Computed values

B1 N1 in F-43m, Mg–vacancy defect pair (Mg_B–Va_N), charge -1, spin 1/2, about Cs symmetry, nucleus: B with 3 N at 1.54 to 1.55 Å, with the most spin
functional: DD-PBE0 on HSE06 geometries
¹¹B isotropic HFCC: 247 MHz
dipolar hyperfine coupling T of ¹¹B (A∥ = a_iso + 2T): 39.2 MHz
C_Q(¹¹B): -1.02 MHz
Voronoi spin population of the atom: 0.522 electrons